Simulation summary

When tricarbonyl(cycloheptatriene)molybdenum adsorbed on AlN(0001) with θ(NH2) = 0.75 and θ(NH3) = 0.25 per top-layer Al atom (1.00 nm² periodic slab model) is calculated with rev-vdW-DF2//r2SCAN+rVV10 (remark: not checked against measurements; the polar slab has an unscreened field), the molecular adsorption energy (negative if bound) is -0.60 eV.

We ran ωB97M-V//r2SCAN+rVV10 on Mo(CO)6 adsorbed on a full inhibitor layer of methanesulfonic acid (bound by MeSO3H + OH* → CH3SO3* + H2O; 3.4 per nm²), less one molecule per cell, on amorphous SiO2 with 4.1×10¹⁴ OH/cm² (1.45 nm² periodic slab model) (remark: not checked against measurements; one patch of a glass that a learned potential made; the slab has a lower form) and found that its molecular adsorption energy (negative if bound) is -0.91 eV.